Relaxed structures from a DFT study of Zn on Si's site at the Lomer edge dislocation in Si (Fd-3m)

They can include metastable forms and reference structures, such as a clean host or a free molecule. Learned potentials proposed many of the starting structures, and made any amorphous part.

The defect in the dipole's cell (Si559Zn, net moment 0.4 μB), relaxed in r2SCAN:
560
Lattice="19.118 -19.3038 -1.9265 19.1181 19.3038 1.9234 0 0 15.3992" pbc="T T T"
Si 19.204 -17.249 0
Si 21.218 -15.867 -0.001
Si 17.398 -15.836 0.004
Si 15.896 -11.683 -0.002
Si 19.632 -11.739 -0.001
Si 23.469 -11.734 -0.002
Si 12.127 -11.56 -0.001
Si 25.446 -10.371 -0.002
Si 10.196 -10.294 0
Si 14.052 -10.296 -0.001
Si 17.784 -10.32 -0.002
Si 21.553 -10.344 -0.002
Si 8.272 -6.473 0
Si 12.113 -6.473 0
Si 15.823 -6.309 -0.002
Si 19.53 -6.191 -0.003
Si 23.403 -6.159 -0.005
Si 27.354 -6.044 0.001
Si 31.274 -6.046 0.004
Si 10.193 -5.238 0
Si 6.49 -5.023 0.001
Si 13.897 -5.022 -0.001
Si 17.578 -4.812 -0.002
Si 21.396 -4.802 -0.005
Si 25.293 -4.73 -0.018
Si 33.335 -4.732 -0.015
Si 29.315 -4.631 -0.04
Si 9.002 -1.244 0
Si 11.382 -1.244 0.001
Si 5.414 -0.764 0.001
Si 14.969 -0.762 -0.001
Si 1.547 -0.707 0.001
Si 18.839 -0.706 -0.002
Si 22.713 -0.662 -0.006
Si 35.914 -0.662 -0.005
Si 26.617 -0.531 -0.029
Si 32.013 -0.532 -0.027
Si 18.848 -18.594 1.924
Si 17.586 -14.484 1.927
Si 21.397 -14.497 1.924
Si 19.535 -13.104 1.925
Si 23.396 -13.135 1.924
Si 15.828 -12.996 1.924
Si 10.193 -9.014 1.924
Si 14.05 -9.011 1.924
Si 17.784 -8.983 1.923
Si 21.554 -8.951 1.922
Si 25.445 -8.941 1.927
Si 29.313 -8.926 1.922
Si 8.262 -7.748 1.926
Si 12.127 -7.748 1.925
Si 15.895 -7.622 1.924
Si 19.628 -7.56 1.922
Si 23.471 -7.565 1.92
Si 27.366 -7.493 1.921
Si 10.192 -3.993 1.925
Si 6.583 -3.721 1.926
Si 13.801 -3.721 1.924
Si 17.384 -3.456 1.922
Si 21.214 -3.431 1.92
Si 25.166 -3.339 1.913
Si 33.462 -3.342 1.915
Si 29.316 -3.117 1.868
Si 8.504 -2.477 1.925
Si 11.88 -2.477 1.925
Si 4.987 -2.097 1.926
Si 15.398 -2.095 1.923
Si 19.198 -2.05 1.922
Si 23.059 -2.017 1.918
Si 35.569 -2.018 1.919
Si 27.057 -1.886 1.893
Si 31.573 -1.887 1.895
Si 7.94 1.897 1.925
Si 12.446 1.897 1.925
Si 3.942 2.022 1.926
Si 16.446 2.022 1.925
Si 20.305 2.054 1.923
Si 24.093 2.105 1.928
Si 34.538 2.107 1.927
Si 27.629 2.47 1.913
Si 31.003 2.47 1.913
Si 10.192 3.113 1.925
Si 6.045 3.344 1.925
Si 14.342 3.344 1.925
Si 18.291 3.436 1.925
Si 22.115 3.466 1.929
Si 25.708 3.717 1.922
Si 32.925 3.717 1.921
Si 29.317 3.988 1.921
Si 8.258 7.484 1.925
Si 12.131 7.483 1.925
Si 16.038 7.568 1.926
Si 19.877 7.564 1.925
Si 23.612 7.62 1.924
Si 27.38 7.744 1.923
Si 10.194 8.926 1.924
Si 14.06 8.932 1.926
Si 17.955 8.958 1.925
Si 21.724 8.984 1.925
Si 25.458 9.008 1.924
Si 23.681 12.994 1.924
Si 16.106 13.143 1.924
Si 19.976 13.11 1.925
Si 18.113 14.499 1.923
Si 21.928 14.489 1.924
Si 19.2 -17.252 3.849
Si 21.215 -15.868 3.848
Si 17.39 -15.844 3.848
Si 15.896 -11.683 3.848
Si 19.633 -11.736 3.848
Si 12.127 -11.56 3.849
Si 10.196 -10.294 3.85
Si 14.052 -10.295 3.849
Si 17.784 -10.319 3.848
Si 21.554 -10.342 3.847
Si 12.113 -6.473 3.849
Si 15.824 -6.309 3.848
Si 19.531 -6.191 3.847
Si 23.4 -6.163 3.845
Si 27.352 -6.032 3.839
Si 31.275 -6.033 3.841
Si 10.193 -5.238 3.85
Si 13.897 -5.022 3.849
Si 17.579 -4.812 3.847
Si 21.397 -4.802 3.845
Si 25.291 -4.733 3.842
Si 33.336 -4.735 3.844
Si 29.314 -4.566 3.828
Si 9.001 -1.244 3.85
Si 14.972 -0.763 3.848
Si 18.845 -0.708 3.848
Si 22.723 -0.667 3.845
Si 35.904 -0.668 3.846
Si 26.67 -0.551 3.835
Si 31.96 -0.552 3.837
Si 12.839 0.547 3.849
Si 16.783 0.669 3.849
Si 20.662 0.71 3.848
Si 24.536 0.765 3.845
Si 34.096 0.766 3.845
Si 28.125 1.243 3.843
Si 30.508 1.242 3.843
Si 25.61 5.018 3.847
Si 33.019 5.019 3.846
Si 29.315 5.232 3.846
Si 23.684 6.307 3.849
Si 27.396 6.469 3.848
Si 31.236 6.469 3.848
Si 21.723 10.32 3.85
Si 25.455 10.293 3.849
Si 17.954 10.35 3.85
Si 16.037 11.737 3.848
Si 19.879 11.742 3.85
Si 23.613 11.681 3.849
Si 12.142 11.809 3.85
Si 22.118 15.845 3.849
Si 18.292 15.87 3.848
Si 20.309 17.253 3.848
Si 23.468 -11.735 3.85
Si 25.446 -10.371 3.851
Si 8.272 -6.473 3.85
Si 6.489 -5.022 3.851
Si 11.382 -1.244 3.85
Si 5.411 -0.765 3.851
Si 1.541 -0.709 3.85
Si 7.545 0.546 3.85
Si 3.604 0.669 3.85
Si 10.194 4.574 3.85
Si 6.171 4.742 3.85
Si 14.217 4.741 3.851
Si 18.11 4.806 3.85
Si 21.923 4.818 3.853
Si 8.232 6.037 3.85
Si 12.155 6.037 3.85
Si 16.11 6.167 3.851
Si 19.974 6.198 3.852
Si 14.063 10.362 3.855
Si 18.848 -18.593 5.775
Si 17.586 -14.484 5.77
Si 21.395 -14.499 5.773
Si 19.535 -13.105 5.771
Si 23.393 -13.139 5.772
Si 15.827 -12.996 5.773
Si 10.193 -9.014 5.774
Si 14.05 -9.011 5.773
Si 17.784 -8.983 5.773
Si 21.554 -8.952 5.772
Si 25.451 -8.93 5.772
Si 29.313 -8.922 5.773
Si 8.262 -7.748 5.775
Si 12.127 -7.748 5.774
Si 15.895 -7.622 5.773
Si 19.629 -7.559 5.772
Si 23.471 -7.564 5.772
Si 27.377 -7.475 5.772
Si 10.192 -3.992 5.775
Si 6.582 -3.721 5.776
Si 13.801 -3.721 5.774
Si 17.385 -3.457 5.772
Si 21.216 -3.433 5.771
Si 25.167 -3.341 5.771
Si 33.461 -3.343 5.774
Si 29.315 -3.109 5.773
Si 8.504 -2.477 5.775
Si 11.88 -2.477 5.775
Si 4.986 -2.097 5.776
Si 15.4 -2.095 5.773
Si 19.199 -2.05 5.773
Si 23.061 -2.018 5.772
Si 35.567 -2.019 5.773
Si 27.062 -1.891 5.772
Si 31.567 -1.892 5.774
Si 7.939 1.896 5.775
Si 12.446 1.896 5.774
Si 3.939 2.022 5.775
Si 16.448 2.021 5.774
Si 20.309 2.051 5.773
Si 24.109 2.093 5.772
Si 34.522 2.095 5.772
Si 27.628 2.471 5.772
Si 31.004 2.471 5.772
Si 10.192 3.112 5.774
Si 6.044 3.344 5.774
Si 14.343 3.342 5.775
Si 18.294 3.435 5.774
Si 22.123 3.458 5.774
Si 25.708 3.718 5.773
Si 32.924 3.719 5.772
Si 29.317 3.988 5.772
Si 8.258 7.485 5.775
Si 12.131 7.485 5.776
Si 16.039 7.568 5.777
Si 19.875 7.566 5.775
Si 23.612 7.62 5.774
Si 27.38 7.744 5.772
Si 10.194 8.929 5.774
Si 14.061 8.931 5.778
Si 17.954 8.96 5.775
Si 21.724 8.983 5.774
Si 25.458 9.008 5.774
Si 23.68 12.995 5.774
Si 16.109 13.139 5.774
Si 19.975 13.11 5.774
Si 18.11 14.5 5.773
Si 21.927 14.489 5.774
Si 19.203 -17.25 7.699
Si 21.217 -15.868 7.698
Si 17.398 -15.836 7.694
Si 15.896 -11.683 7.698
Si 19.631 -11.739 7.697
Si 23.468 -11.735 7.694
Si 12.127 -11.56 7.698
Si 25.445 -10.372 7.694
Si 10.196 -10.295 7.699
Si 14.052 -10.296 7.698
Si 17.784 -10.32 7.697
Si 21.553 -10.343 7.697
Si 8.272 -6.473 7.7
Si 12.113 -6.473 7.699
Si 15.824 -6.309 7.698
Si 19.531 -6.191 7.697
Si 23.4 -6.163 7.698
Si 27.352 -6.032 7.705
Si 31.275 -6.033 7.707
Si 10.193 -5.238 7.7
Si 6.489 -5.023 7.7
Si 13.897 -5.022 7.699
Si 17.579 -4.813 7.698
Si 21.397 -4.802 7.698
Si 25.291 -4.734 7.701
Si 33.336 -4.735 7.704
Si 29.313 -4.567 7.718
Si 9.001 -1.244 7.7
Si 11.383 -1.244 7.7
Si 5.411 -0.764 7.701
Si 14.972 -0.763 7.698
Si 1.541 -0.709 7.701
Si 18.846 -0.708 7.698
Si 22.723 -0.668 7.699
Si 35.904 -0.668 7.7
Si 26.67 -0.551 7.708
Si 31.96 -0.552 7.71
Si 7.545 0.546 7.7
Si 12.839 0.546 7.699
Si 3.603 0.669 7.7
Si 16.784 0.669 7.699
Si 20.662 0.71 7.699
Si 24.536 0.765 7.7
Si 34.096 0.766 7.7
Si 28.124 1.242 7.701
Si 30.507 1.242 7.701
Si 10.194 4.573 7.699
Si 6.171 4.741 7.699
Si 14.217 4.74 7.699
Si 18.112 4.804 7.699
Si 21.923 4.818 7.695
Si 25.61 5.018 7.699
Si 33.019 5.018 7.698
Si 29.314 5.232 7.698
Si 8.232 6.037 7.699
Si 12.155 6.036 7.699
Si 16.112 6.164 7.699
Si 19.974 6.197 7.697
Si 23.684 6.307 7.699
Si 27.395 6.469 7.697
Si 31.236 6.468 7.697
Si 17.953 10.35 7.7
Si 21.722 10.32 7.699
Si 25.455 10.293 7.698
Si 14.057 10.372 7.7
Si 16.037 11.738 7.7
Si 19.878 11.743 7.7
Si 23.612 11.681 7.699
Si 12.13 11.828 7.7
Si 22.117 15.845 7.7
Si 18.29 15.869 7.7
Si 20.307 17.252 7.699
Si 18.854 -18.593 9.624
Si 17.586 -14.484 9.622
Si 21.398 -14.496 9.622
Si 19.534 -13.105 9.622
Si 23.396 -13.135 9.621
Si 15.827 -12.996 9.623
Si 10.193 -9.014 9.624
Si 14.049 -9.012 9.623
Si 17.784 -8.983 9.622
Si 21.553 -8.952 9.622
Si 25.445 -8.942 9.617
Si 29.313 -8.926 9.624
Si 8.262 -7.748 9.625
Si 12.127 -7.748 9.624
Si 15.895 -7.622 9.623
Si 19.628 -7.56 9.622
Si 23.47 -7.566 9.624
Si 27.365 -7.494 9.622
Si 10.192 -3.993 9.624
Si 6.583 -3.722 9.625
Si 13.801 -3.721 9.623
Si 17.384 -3.456 9.622
Si 21.214 -3.432 9.623
Si 25.166 -3.34 9.63
Si 33.462 -3.342 9.633
Si 8.504 -2.477 9.624
Si 11.88 -2.477 9.625
Si 4.986 -2.097 9.626
Si 15.398 -2.095 9.623
Si 19.198 -2.05 9.624
Si 23.059 -2.017 9.626
Si 35.568 -2.018 9.628
Si 7.94 1.896 9.624
Si 12.446 1.897 9.624
Si 3.941 2.022 9.625
Si 16.446 2.022 9.623
Si 20.305 2.053 9.623
Si 24.092 2.105 9.617
Si 34.537 2.107 9.617
Si 27.628 2.47 9.631
Si 31.003 2.47 9.631
Si 10.192 3.112 9.624
Si 6.045 3.344 9.624
Si 14.341 3.343 9.624
Si 18.291 3.435 9.624
Si 22.115 3.466 9.619
Si 25.707 3.716 9.624
Si 32.925 3.717 9.622
Si 29.316 3.988 9.623
Si 8.258 7.485 9.623
Si 12.131 7.484 9.623
Si 16.039 7.567 9.622
Si 19.877 7.564 9.623
Si 23.612 7.62 9.623
Si 27.38 7.743 9.622
Si 10.194 8.929 9.624
Si 14.061 8.931 9.621
Si 17.955 8.958 9.624
Si 21.724 8.983 9.624
Si 25.458 9.008 9.623
Si 23.68 12.994 9.624
Si 16.109 13.139 9.627
Si 19.975 13.11 9.625
Si 18.111 14.5 9.626
Si 21.927 14.489 9.625
Si 29.315 -3.117 9.677
Si 27.056 -1.886 9.65
Si 31.573 -1.887 9.652
Si 19.205 -17.248 11.549
Si 21.218 -15.866 11.548
Si 17.396 -15.838 11.548
Si 15.896 -11.683 11.548
Si 19.632 -11.739 11.547
Si 23.469 -11.734 11.547
Si 12.127 -11.56 11.548
Si 25.446 -10.371 11.547
Si 10.196 -10.295 11.549
Si 14.052 -10.296 11.548
Si 17.785 -10.319 11.547
Si 21.553 -10.344 11.547
Si 8.272 -6.473 11.549
Si 12.113 -6.473 11.549
Si 15.823 -6.309 11.547
Si 19.53 -6.191 11.546
Si 23.402 -6.16 11.548
Si 27.354 -6.045 11.541
Si 31.273 -6.045 11.544
Si 10.193 -5.238 11.55
Si 13.897 -5.022 11.549
Si 17.577 -4.813 11.547
Si 21.395 -4.803 11.549
Si 9.002 -1.244 11.549
Si 11.382 -1.244 11.55
Si 14.969 -0.763 11.548
Si 18.839 -0.706 11.547
Si 22.713 -0.661 11.549
Si 7.546 0.547 11.55
Si 12.838 0.547 11.549
Si 16.779 0.67 11.548
Si 20.655 0.711 11.548
Si 24.517 0.783 11.537
Si 34.114 0.783 11.538
Si 10.194 4.574 11.549
Si 6.171 4.742 11.549
Si 14.217 4.741 11.549
Si 18.109 4.807 11.548
Si 21.923 4.817 11.548
Si 25.609 5.017 11.549
Si 33.019 5.018 11.547
Si 29.314 5.235 11.547
Si 8.232 6.037 11.549
Si 12.155 6.037 11.549
Si 16.11 6.167 11.549
Si 19.974 6.197 11.549
Si 23.683 6.307 11.549
Si 27.394 6.469 11.547
Si 31.237 6.469 11.546
Si 17.954 10.349 11.55
Si 21.723 10.32 11.549
Si 25.455 10.292 11.548
Si 14.062 10.362 11.545
Si 19.879 11.742 11.55
Si 23.613 11.681 11.549
Si 22.118 15.845 11.55
Si 20.309 17.252 11.55
Si 6.49 -5.023 11.55
Si 25.292 -4.73 11.561
Si 33.334 -4.732 11.563
Si 29.312 -4.63 11.587
Si 5.414 -0.764 11.55
Si 1.547 -0.707 11.55
Si 35.913 -0.662 11.551
Si 26.616 -0.531 11.572
Si 32.012 -0.533 11.574
Si 3.607 0.67 11.55
Si 28.121 1.225 11.551
Si 30.511 1.225 11.551
Si 16.037 11.736 11.552
Si 12.141 11.81 11.551
Si 18.292 15.87 11.552
Si 18.855 -18.592 13.474
Si 17.586 -14.484 13.474
Si 21.398 -14.496 13.473
Si 19.535 -13.105 13.473
Si 23.396 -13.136 13.473
Si 15.828 -12.996 13.473
Si 10.193 -9.014 13.474
Si 14.05 -9.012 13.473
Si 17.784 -8.983 13.472
Si 21.554 -8.952 13.472
Si 25.448 -8.938 13.472
Si 29.313 -8.927 13.473
Si 8.262 -7.748 13.475
Si 12.127 -7.748 13.474
Si 15.895 -7.622 13.473
Si 19.628 -7.56 13.472
Si 23.471 -7.566 13.472
Si 27.37 -7.49 13.471
Si 10.192 -3.993 13.474
Si 6.586 -3.722 13.475
Si 13.798 -3.722 13.473
Si 17.376 -3.457 13.472
Si 21.197 -3.429 13.471
Si 25.148 -3.302 13.471
Si 33.48 -3.305 13.474
Zn 29.314 -2.97 13.473
Si 8.506 -2.477 13.475
Si 11.879 -2.477 13.475
Si 4.992 -2.097 13.476
Si 15.394 -2.095 13.473
Si 19.186 -2.049 13.473
Si 23.04 -2.023 13.472
Si 35.588 -2.024 13.473
Si 27.039 -1.878 13.47
Si 31.589 -1.88 13.474
Si 7.941 1.897 13.474
Si 12.445 1.897 13.474
Si 3.942 2.023 13.475
Si 16.445 2.023 13.473
Si 20.303 2.054 13.472
Si 24.095 2.102 13.472
Si 34.535 2.104 13.472
Si 27.632 2.47 13.472
Si 31 2.47 13.472
Si 10.192 3.113 13.474
Si 6.046 3.345 13.474
Si 14.341 3.344 13.474
Si 18.29 3.437 13.474
Si 22.117 3.464 13.474
Si 25.709 3.715 13.473
Si 32.924 3.715 13.471
Si 29.316 3.99 13.472
Si 8.258 7.484 13.474
Si 12.131 7.483 13.474
Si 16.038 7.568 13.474
Si 19.877 7.564 13.474
Si 23.611 7.62 13.473
Si 27.38 7.743 13.472
Si 10.194 8.926 13.475
Si 14.06 8.932 13.474
Si 17.954 8.958 13.475
Si 21.724 8.983 13.474
Si 25.457 9.008 13.473
Si 23.681 12.994 13.473
Si 16.106 13.142 13.476
Si 19.976 13.11 13.474
Si 18.112 14.499 13.477
Si 21.929 14.489 13.475
Si 7.546 0.547 15.4
Si 12.838 0.547 15.399
Si 3.607 0.67 15.4
Si 16.78 0.67 15.399
Si 20.655 0.711 15.398
Si 24.517 0.783 15.407
Si 34.114 0.784 15.407
Si 28.121 1.225 15.393
Si 30.511 1.225 15.393
Si 10.194 4.574 15.399
Si 6.171 4.742 15.399
Si 14.217 4.741 15.399
Si 18.11 4.807 15.399
Si 21.923 4.817 15.399
Si 25.609 5.017 15.396
Si 33.019 5.018 15.395
Si 29.314 5.234 15.396
Si 8.232 6.037 15.399
Si 12.156 6.036 15.399
Si 16.11 6.167 15.4
Si 19.974 6.197 15.4
Si 23.684 6.307 15.398
Si 27.394 6.469 15.398
Si 31.237 6.469 15.397
Si 17.954 10.349 15.4
Si 21.723 10.32 15.399
Si 25.455 10.292 15.398
Si 14.06 10.365 15.4
Si 16.037 11.736 15.4
Si 19.879 11.742 15.399
Si 23.612 11.681 15.399
Si 12.138 11.813 15.4
Si 22.127 15.845 15.399
Si 18.31 15.873 15.399
Si 20.32 17.253 15.399
